First-principles data

- LaAg$_2$Al$_2$ (I4/mmm): r²SCAN a 4.534 Å, cell length c 10.46 Å, density 6.308 g/cm^3, mean nearest-neighbor separation 2.769 Å, shortest center-to-vertex distance in the La coordination polyhedron 3.453 Å, maximum distance from La to its first-shell neighbors 3.462 Å